{"compound": "RhCp(CO)2 adsorbed on Rh(211) precovered with 7.9 O per nm²", "system": "slab area 1.78 × 10⁻¹⁴ cm² per cell", "method": "rev-vdW-DF2", "remark": "the layer rearranges into a higher form than its reference, and a lower one may exist; an adsorbate's ring lies on the surface, and has nearly left its metal", "adsorbate net charge from Bader charge analysis [e]": -0.19, "ΔΦ_ads [eV]": -0.20, "highest adsorbate normal-mode frequency (harmonic approximation) [1/cm]": 3114}